Calculated properties

Q: What does RPBE give for one adsorbed Cl atom on an Ru(0001) substrate (remark: not checked against measurements)?
A: The E_ads (vs. isolated atom, negative = bound) is -3.426 eV.

Q: What does r2SCAN+rVV10 give for an isolated Cu adatom on Cu(111) with 0.25 ML of Pd substituted into the surface layer (remark: this method missed its lab check on metal adatoms; the added element's arrangement is assumed)?
A: The E_ads (vs. isolated atom, negative = bound) is -3.142 eV.

Q: What does r2SCAN+rVV10 give for a single Ru adatom on one layer of pseudomorphic Mo on W(110) (remark: this method missed its lab check on metal adatoms; the added element's arrangement is assumed)?
A: The E_ads (vs. isolated atom, negative = bound) is -6.205 eV.

Task: estimate the r2SCAN+rVV10 result for an individual iridium atom adsorbed on the (110) surface of molybdenum under an equibiaxial compressive strain of 1.5% (remark: this method missed its lab check on metal adatoms).
Answer: E_ads (vs. isolated atom, negative = bound) -7.414 eV